DFT results

We ran r2SCAN with spin–orbit coupling on TiNi4Rh (P6/mmm) and found that its magnetocrystalline anisotropy energy per unit volume is 0.32 MJ/m³, its MAE is 0.035 meV per magnetic atom, its magnetocrystalline anisotropy field μ₀H_A is 3.2 T, its κ (magnetic hardness) is 2.52 and its theoretical (BH)_max is 12 kJ/m³.

We ran r2SCAN with spin–orbit coupling on TiFe2P2 (P-3m1) and found that its magnetocrystalline anisotropy energy per unit volume is 0.35 MJ/m³ and its MAE is 0.074 meV per magnetic atom.

When Sc2TaMn5B2 (P4/mbm) is calculated with r2SCAN with spin–orbit coupling, the magnetocrystalline anisotropy energy per unit volume is 1.79 MJ/m³, the MAE is 0.29 meV per magnetic atom, the magnetocrystalline anisotropy field μ₀H_A is 5.2 T, the κ (magnetic hardness) is 1.74 and the theoretical (BH)_max is 148 kJ/m³.

When Zr2Ta3Fe (R-3m) is calculated with r2SCAN with spin–orbit coupling, the magnetocrystalline anisotropy energy per unit volume is 1.00 MJ/m³ and the MAE is 0.70 meV per magnetic atom.